* Pb4CdS5(110) (#79), film thickness 19.4 Å: HSE06 hybrid DFT electron affinity χ 3.02 eV